Computed values

BaGe(AsO4)2 (#12) by r2SCAN -> equilibrium crystal shape (ECS) elongation 1.09, flatness of the Wulff polyhedron 1.299, Wulff area ratio A_{hkl}/A_total for the dominant form 57 %, weighted surface energy of the Wulff shape 0.67 J m⁻², nanoparticle formation energy (size 5 nm) -1.811 eV atom⁻¹, sphericity Ψ of the equilibrium particle shape 0.86
CaLaFeMoO6 (#7) by r²SCANh -> V/N 12.0 Å3/atom
Al4(P2S6)3 (C2) by r²SCAN+rVV10 -> magnetic moment per atom 0.00 μB per atom
CsTaI6 (#15) by r²SCAN+rVV10 -> magnetic moment per atom 0.00 μB per atom